[DFT (PBEsol)] CuSnSb2 [R3m]: computed band gap = 0.00 eV
[r²SCAN+rVV10] TaPtSe4 [P2/m], P = 1 GPa: computed band gap = 0.00 eV
[PBE0@PBE] CdBe3SSe3 [R3m]: computed band gap = 4.10 eV
[r²SCANh] zinc-blende BeSe [F-43m], +4.5% shear strain between [110] and [001]: computed band gap = 3.40 eV; vs experiment: unstrained BeSe (F-43m): band gap = 4.2 eV
[r2SCAN meta-GGA] Ba2TiSnO6 [P4/mmm], (001) biaxial strain, ε = -2.25%: computed band gap = 3.35 eV
[DFT (PBE)] Co2PtIrSi4 [Pm]: computed band gap = 0.00 eV
[DFT (PBE)] RbVCl3 [P63/mmc], (0001) biaxial strain, ε = +2.25%: computed band gap = 0.42 eV
[DFT (PBE)] lithium hexafluoroantimonate [R-3]: computed band gap = 3.96 eV
[GW (G₀W₀@LDA)] SrGaSnH [P3m1]: computed band gap = 0.72 eV
[DFT (PBEsol)] La2AlNiO6 [P4/mmm], at the lattice parameters of La2TiNiO6: computed band gap = 0.00 eV
[HSE06@PBE] InAlO3 [R3c], +1.5% biaxial strain in the (0001) plane: computed band gap = 3.86 eV
[DFT (PBE)] In5P4As [R3m], +3% biaxial strain in the (0001) plane (remark: doubtful: the gap is so narrow that the bands may be crossed or inverted): computed band gap = 0.07 eV
[HSE06 hybrid DFT] Ag2TaNbO6 [R3], (0001) biaxial strain, ε = +1.5%: computed band gap = 3.38 eV
[PW91] ZnB4Sn [Pmmm]: computed band gap = 0.00 eV
[r2SCAN meta-GGA] TiWN [P4/nmm]: computed band gap = 0.00 eV
[r²SCANh] K5LiSe3 [P-62m], P = 1 GPa: computed band gap = 2.39 eV
[DFT (PBEsol)] NbMoC2 [Pmm2]: computed band gap = 0.00 eV
[rVV10] Mo4SSe7 [Pm], +2% uniaxial strain along [100], other dimensions held: computed band gap = 0.70 eV
[HSE06@PBE] As4O3S3 [C2]: computed band gap = 3.00 eV
[HSE03] Sn2Si3GeN8 [Pm]: computed band gap = 3.18 eV
[revPBE] gamma-germanium nitride [Fd-3m]: computed band gap = 1.73 eV
[DFT-LDA] Al8Te3Se2S3 [P4mm]: computed band gap = 0.00 eV
[DFT (PBE)] neodymium orthoferrite [Pm-3m] (remark: not the ground state): computed band gap = 0.00 eV; vs experiment: NdFeO3 (orthorhombic, Pnma): optical gap = 2.06 eV
[DFT (PBE)] divanadium carbide [Fd-3m], at the lattice parameters of Ti2C: computed band gap = 0.00 eV; vs experiment: unstrained VC0.5 (alloy, orthorhombic, Pbcn): band gap = 0 eV (a metal, no gap)